Computed values

Compound & Case & Theory & Remark & Result \\
\hline
rutile TiO2 with 2 Ga for Ti and 2 interstitial H in 8 formula units & lowest arrangement found, stress-free, space group P1, the ideal rutile cell's axes a ≤ b & r2SCAN+rVV10 & not checked against measurements; undoped rutile TiO2 comes out much too soft; includes local shifts around the defects & mean polar displacement of Ti along a 0.041 Å; mean polar displacement of Ti along b 0.022 Å; mean polar displacement of Ti along c 0.035 Å; ionic polarization from formal charges 7.4 μC/cm² \\
MoO(OH)Cl₂ adsorbate on Mo(110) & - & rev-vdW-DF2 & - & shortest bond from adsorbate Mo to surface Mo 2.39 Å; shortest bond from adsorbate Cl to surface Mo 2.64 Å; shortest bond from adsorbate O to surface Mo 2.10 Å; Mo-Cl bond length within the adsorbate 2.57 Å; longest Mo-O bond length within the adsorbate 2.15 Å; O-H bond length within the adsorbate 0.97 Å \\
a-InGaZnO (In:Ga:Zn = 3:2:1) & In atom (neighbours O at 2.06, 2.08, 2.18 and 2.36 Å; H at 1.73 Å; nearest metal Zn at 2.93 Å; 1.73 Å from the defect) at an O vacancy holding two H (charge 0; as two H on metals; the missing O was bonded to 2 In and 1 Zn; nearest metals In at 2.0 Å, Zn at 2.3 Å, In at 2.4 Å, Ga at 2.8 Å and Ga at 3.4 Å) & LAK on r2SCAN geometries & such values missed their lab check, which had only other elements; a learned potential made the glass & quadrupole coupling C_Q of ¹¹⁵In -438 MHz; field-gradient asymmetry η 0.64 \\
amorphous In-Zn oxide (In:Zn = 1:3) & O atom (bonded to 3 In and 1 Zn at 2.06 to 2.25 Å), defect-free, quenched sample 4 & LAK on r2SCAN geometries & such values missed their lab check; a learned potential made the glass & quadrupole coupling C_Q of ¹⁷O 3.34 MHz \\
wurtzite CdS & carbon substituting for sulfur & DD-RSH-CAM & - & distance from the C atom to its nearest neighbour, Cd (charge -1) 2.20 Å; displacement of the C atom from the lattice site (charge -1) 0.03 Å; distance from the C atom to its nearest neighbour, Cd (charge -2) 2.14 Å; displacement of the C atom from the lattice site (charge -2) 0.02 Å \\
a-InGaZnO (In:Ga:Zn = 5:1:3) & O atom (bonded to 2 Ga and 1 Zn at 1.79 to 1.94 Å), defect-free, quenched sample 4 & LAK on r2SCAN geometries & such values missed their lab check; a learned potential made the glass & quadrupole coupling C_Q of ¹⁷O 5.46 MHz \\
a-InGaZnO (In:Ga:Zn = 2:1:1) & Ga atom (bonded to 4 O; 2.61 Å from the defect) at an O vacancy holding one H (charge -1; as H on metal; the missing O was bonded to 2 Ga and 1 Zn; nearest metals Ga at 1.7 Å, Ga at 1.9 Å, Zn at 2.4 Å, Ga at 2.6 Å and Ga at 3.7 Å) & HSE06 on r2SCAN geometries & such values missed their lab check; a learned potential made the glass; the structure isn't a minimum in HSE06; metals trap two of the electrons, and in HSE06 such forms are almost never as stable as charge +1 & quadrupole coupling C_Q of ⁷¹Ga -17.6 MHz \\
hexagonal close-packed Ru & rhenium on a lattice site & RPBE & the same calculation in PBEsol missed its lab check & lowest principal value of the elastic dipole (positive if it expands the crystal) 1.8 eV; middle principal value of the elastic dipole (positive if it expands the crystal) 1.8 eV; highest principal value of the elastic dipole (positive if it expands the crystal) 2.2 eV \\
polar orthorhombic (Pca21) HfO2 with N on 3.12% of the anion sites and F on 3.12% of the anion sites & stress-free, Hf32O60N2F2 cell & DFT (LDA) & - & mean static permittivity (at fixed strain) 20.9; static permittivity along the long axis a (at fixed strain) 19.0; static permittivity along b (at fixed strain) 22.3; static permittivity along the polar axis c (at fixed strain) 21.3 \\
monoclinic Hf₀.₅Zr₀.₅O₂, space group P21/c, doped with boron (12.5% of cation sites) and containing 3.12% compensating oxygen vacancies & stress-free, one quasi-random Hf14Zr14B4O62 cell & DFT-PBEsol & not checked against measurements & energy relative to the polar Pca21 phase -65.5 meV per formula unit \\
asymmetric 48.9° grain boundary (1 -4 0)/(-10 -2 7) (Σ51) in fcc Cu & - & RPBE & not checked against measurements & grain boundary energy 0.8 J/m² \\
reaction Si(SiH₃)₂(OH)-SiH₃ + HF₂⁻ (Si-Si cleavage, aqueous, Si cluster model) & 6 further explicit waters, etchant at 1 mol/L, associative path & ωB97M-V/SMD//B3LYP-D4 & this method missed its lab check; the change with temperature is unreliable & Gibbs energy barrier at 80 °C (largest rise from the reactants or any minimum reached first) 94.3 kJ/mol; log10 of the Eyring rate per bond in s⁻¹ (80 °C, 1 mol/L of etchant) -1.1 \\
gas-phase reaction [YCl3]2 → 2 YCl3 & - & a collision-limit estimate on r2SCAN-D4//PBE0-D3(BJ) & not checked against measurements & log10 of an upper bound on the high-pressure rate constant in s⁻¹ (200 °C) -4.4; log10 of an upper bound on the high-pressure rate constant in s⁻¹ (300 °C) -0.4; log10 of an upper bound on the high-pressure rate constant in s⁻¹ (400 °C) 2.4 \\
wurtzite-structure Zn₀.₆₇Mg₀.₃₃O with 8.33% of its cation sites occupied by Ca & stress-free, one quasi-random Zn28Mg16Ca4O48 cell & r2SCAN+rVV10 & - & mean Born effective charge of O (perpendicular to c) -1.98 e; mean Born effective charge of O (along c) -2.03 e \\
the reaction SiO* → O* + Si* on Ir(211) & - & harmonic transition-state theory on rev-vdW-DF2 & this method missed its lab check on barriers; the saddle has no imaginary mode on a rigid slab & log10 of the forward rate constant in s⁻¹ (200 °C) -0.6; log10 of the forward rate constant in s⁻¹ (300 °C) 1.8; log10 of the forward rate constant in s⁻¹ (400 °C) 3.5; log10 of the backward rate constant in s⁻¹ (300 °C, per site at unit coverages) 1.7; log10 of the reaction probability per collision from the gas (300 °C) 0.0 \\
rearranged form of α-cristobalite SiO2(101) with NH2 & recoil ejection of O from the surface, kick along the outward normal to the O atom, which has 2 O-Si bonds to the surface and lies 2.29 Å below the highest atom, 1.63 nm² cell at 0 K, one trajectory after a recoil of 12.33 eV & r2SCAN molecular dynamics & - & gain in potential energy (at 56.78 fs) 10.04 eV; gain in potential energy (at 70.28 fs) 9.72 eV; gain in potential energy (at 83.78 fs) 9.42 eV \\
bare NiAl(110) surface & Al atom (bonded to 2 C and Cl, and to Ni of the surface) of intact adsorbed AlMe2Cl, coverage 1.08 per nm² & r2SCAN on r2SCAN+rVV10 geometries & - & Bader charge of Al (ground state) 2.17 e; Bader charge of Al (with the core hole, counting its charge) 1.65 e; adsorbate's gain of Bader electrons with the core hole (which overstates the charge transfer) 1.11 \\
polar orthorhombic (Pca21) ZrO₂ & (111) film at +3% biaxial strain, uniform polarization reversal with the polar and spacer layers swapping roles & HSE06 on r2SCAN+rVV10 geometries & not checked against measurements; may be too low, as this method's own top may lie elsewhere; another path to the same state is lower & switching barrier 10.4 meV per formula unit \\
interstitial H in non-crystalline In-Zn oxide of metal ratio In:Zn = 2:1 & 168-atom sample no. 2 & DFT-r2SCAN & a learned potential made the glass; the activation energy is too high, to judge by measurements & long-range migration barrier from the deepest site (charge +1) 1.34 eV \\
gaseous SiH3O & name: siloxy radical & ωB97M-V//ωB97X-D3(BJ) & - & O 2p share of the extra electron's orbital in the relaxed anion 79 %; H 1s share of the extra electron's orbital in the relaxed anion 18 %; root-mean-square radius of the extra electron's orbital in the relaxed anion 1.4 Å \\
CHC* dissociation to C2* + H* at the (211) surface of rhodium & - & r2SCAN+rVV10//rev-vdW-DF2 & not checked against measurements; the slab's lower magnetic state isn't used & reaction energy (each species adsorbed separately) 0.32 eV \\
amorphous indium gallium oxide with an atomic In:Ga ratio of 1:5 & Ga atom (bonded to 6 O at 1.91 to 2.20 Å), defect-free, quenched sample 2 & DFT-r2SCAN & such values missed their lab check; a learned potential made the glass & quadrupole coupling C_Q of ⁷¹Ga 8.2 MHz; field-gradient asymmetry η 0.23 \\
amorphous InGaZnO₄ & In atom (neighbours O at 2.04, 2.12, 2.12, 2.14 and 2.29 Å; nearest metal Zn at 2.97 Å; 4.86 Å from the defect) at an O vacancy (charge +1; the missing O was bonded to 3 In and 1 Ga; nearest metals In at 2.1 Å, In at 2.3 Å, Ga at 2.3 Å, In at 2.5 Å and Ga at 3.4 Å) & LAK on r2SCAN geometries & not checked against measurements; a learned potential made the glass; it may ionize in a larger cell; the isotropic part lacks core polarization; this form is never the stable one in HSE06 & isotropic ¹¹⁵In hyperfine coupling 186 MHz; principal ¹¹⁵In hyperfine value (smallest in size) 185 MHz; principal ¹¹⁵In hyperfine value (middle in size) 185 MHz; principal ¹¹⁵In hyperfine value (largest in size) 190 MHz \\
peroxide-type STH defect (q = +2) in a-InGaZnO (In/Ga/Zn = 4/2/3) & on atoms within a few Å of an O site at the top of the valence band, originally bonded to Ga at 1.83 Å, Zn at 1.89 Å, Zn at 1.92 Å & HSE06 (relaxed in HSE06) & a learned potential made the glass; not checked against measurements, and a related check on crystals missed; one site in one model & effective correlation energy U -0.66 eV \\
amorphous Al₂O₃ surface with an OH density of 7.2 nm⁻² & H2 adsorbed on a full inhibitor layer of 1,2,4-triazole (bound by triazole + OH* → C2H2N3* + H2O; 2.7 per nm²), 1.11 nm² cell & r2SCAN+rVV10 & this method missed its lab check on layers' densities and losses; one patch of a glass that a learned potential made; the slab has a lower form & molecular adsorption energy (negative if bound) -0.08 eV \\
amorphous In-Ga-Zn oxide (In:Ga:Zn = 10:1:1) & metal with a share of the trapped electrons at an O vacancy holding one H (charge -1; with two electrons trapped on metals) & DFT-r2SCAN & such values missed their lab check, which had only other elements; a learned potential made the glass; most sites may ionize in a larger cell; some sites include a lasting rearrangement of the glass; most sites are probably less stable than at charge +1 & size of the quadrupole coupling C_Q of ¹¹⁵In (mean over 11 sites where that is In) 244 MHz; size of the quadrupole coupling C_Q of ¹¹⁵In (lowest of 11 sites where that is In) 95 MHz; size of the quadrupole coupling C_Q of ¹¹⁵In (highest of 11 sites where that is In) 481 MHz; scatter (1σ) of the size of the quadrupole coupling C_Q of ¹¹⁵In (over 11 sites where that is In) 107 MHz; size of the quadrupole coupling C_Q of ¹¹⁵In (mean over the 3 sites where it's bonded to 3 O) 148 MHz; size of the quadrupole coupling C_Q of ¹¹⁵In (mean over the 6 sites where it's bonded to 4 O) 257 MHz \\
V_O with added N near the a-Al₂O₃/a-In₃GaZn₂O₈ interface & 0.4 Å into the amorphous In3GaZn2O8 from interface 1 & DFT-HSE06 & one site in one model; a lower structure may be missing; not checked against measurements & binding energy (positive if bound) relative to a free N atom (Fermi level at mid-gap of amorphous In3GaZn2O8) 0.04 eV; binding energy (positive if bound) relative to a free N atom (Fermi level at the CBM of amorphous In3GaZn2O8) 2.31 eV \\
wurtzite AlN with Ca on 8.33% of the cation sites and Ti on 8.33% of the cation sites & (0001) film at +3% biaxial strain, one quasi-random Al40Ca4Ti4N48 cell, single domain & r2SCAN+rVV10 & this method missed its lab check & piezoelectric constant d33,f of a clamped film (along its normal) 11.22 pm/V \\
gaseous MoO2(OH)⁻ & singlet, anion of: hydroxodioxomolybdenum & PBE0-D3(BJ)//ωB97X-D3(BJ) & - & electronic energy of the triplet relative to the singlet 0.10 eV \\
CH₃CHC(ads) → CH₂CHC(ads) + H(ads) on HfSi(210) (Si termination, b < c < a setting) & - & harmonic transition-state theory on optB88-vdW//rev-vdW-DF2 & the same calculation in rev-vdW-DF2 missed its lab check on barriers & log10 of the forward rate constant in s⁻¹ (200 °C) 6.7; log10 of the forward rate constant in s⁻¹ (300 °C) 7.7; log10 of the forward rate constant in s⁻¹ (400 °C) 8.4; log10 of the backward rate constant in s⁻¹ (300 °C, per site at unit coverages) 8.3 \\
adsorbate-free W (110) facet & N atom (in C8H23N4Zr; bonded to 2 C and Zr, and to 2 W of the surface) of reacted Zr(NMe2)4 (split into C8H23N4Zr (on W) and H (on W)), coverage 0.88 per nm² & r2SCAN on r2SCAN+rVV10 geometries & other products may be lower & Bader charge of N (ground state) -1.30 e; Bader charge of N (with the core hole, counting its charge) -1.23 e; adsorbate's gain of Bader electrons with the core hole (which overstates the charge transfer) 0.76 \\
β-Si3N4(0001) with 6.0 OH and 6.0 NH per nm² & recoil ejection of NH from the surface, kick along the outward normal to the group NH as a whole, which has 2 N-Si bonds to the surface and whose N lies 1.35 Å below the highest atom, 1.50 nm² cell at 0 K & DFT-r2SCAN & not checked against measurements & frozen-atom removal energy (to take neutral NH far away with every atom frozen) 7.55 eV \\